- La2Cu2O5 (P-1): r²SCAN net magnetization 0.00 Bohr magnetons per atom
- Bi2 N1 Ti6 (P-3m1): r²SCAN net magnetization 0.00 Bohr magnetons per atom
- Cs1 Eu1 Mn1 O3 (Cmcm): r²SCAN+U net magnetization 0.00 Bohr magnetons per atom
- Mn1 Nb1 Ti3 (C2/m): r²SCAN net magnetization 0.00 Bohr magnetons per atom
- In1 Pd6 W1 (P4/mmm): r²SCAN net magnetization 0.09 Bohr magnetons per atom
- Fe1 Mn3 V4 (Pmmm): r²SCAN net magnetization 0.18 Bohr magnetons per atom
- Pd3VTe4 (P-43m): r²SCAN+rVV10 net magnetization 0.20 Bohr magnetons per atom
- F4 Pu1 Rb1 (Pnma): r²SCAN net magnetization 0.00 Bohr magnetons per atom
- Al3 Sb3 Y10 (P-62m): r²SCAN net magnetization 0.06 Bohr magnetons per atom
- Mn5 Rh1 (Amm2): r²SCAN net magnetization 0.00 Bohr magnetons per atom
- Au1 Cr3 Pd12 (P4/mmm): r²SCAN net magnetization 0.00 Bohr magnetons per atom
- Al1 Au2 Eu1 Ga1 (P4/nmm): r²SCAN net magnetization 0.00 Bohr magnetons per atom
- ordered Ba1.5Sr0.5Zn (P4/mmm): r²SCAN net magnetization 0.11 Bohr magnetons per atom
- Pu(PO4)F (Pnma): r²SCAN+U net magnetization 0.57 Bohr magnetons per atom
- Ba4 Ni1 O12 Os2 (R-3m): r²SCAN+U net magnetization 0.21 Bohr magnetons per atom
- La2 Sb2 Y1 (P4/mbm): r²SCAN+rVV10 net magnetization 0.16 Bohr magnetons per atom
- Cs2 Pd4 S17 U6 (P4/mnc): r²SCAN net magnetization 0.41 Bohr magnetons per atom
- Ta1 Ti2 (P-1): r²SCAN net magnetization 0.02 Bohr magnetons per atom
- Ac1 Ce3 K4 Se8 (R-3m): r²SCAN+rVV10 net magnetization 0.06 Bohr magnetons per atom
- Rb2NaHgF6 (I4/m): r²SCAN net magnetization 0.10 Bohr magnetons per atom
- B2 Cr5 Ge1 (I4/mcm): r²SCAN net magnetization 0.00 Bohr magnetons per atom
- Ce5 Gd2 O13 (R3m): r²SCAN net magnetization 0.00 Bohr magnetons per atom
- Ba4 Ga3 Si1 (Pmm2): r²SCAN net magnetization 0.00 Bohr magnetons per atom
- Mg1 Rb2 Se6 U2 (C2/m): r²SCAN+rVV10 net magnetization 0.36 Bohr magnetons per atom
- Ag1 Ge2 Mg1 O6 (C2/c): r²SCAN net magnetization 0.00 Bohr magnetons per atom
- TiAu2Zn (P4/mmm): r²SCAN net magnetization 0.27 Bohr magnetons per atom
- Ag1 Na3 Pu2 S6 (C2/m): r²SCAN net magnetization 0.67 Bohr magnetons per atom
- Nb2MnFe3 (P63/mmc): r²SCAN net magnetization 0.35 Bohr magnetons per atom
- Ag2 Mg1 Sr6 (Immm): r²SCAN net magnetization 0.08 Bohr magnetons per atom
- Ce2 Pu1 Rb3 Se6 (C2/m): r²SCAN+rVV10 net magnetization 0.58 Bohr magnetons per atom
- C2 Cs2 Eu1 O6 (R-3m): r²SCAN net magnetization 0.64 Bohr magnetons per atom
- Cl6 Cs3 Np1 (C2/m): r²SCAN+U net magnetization 0.40 Bohr magnetons per atom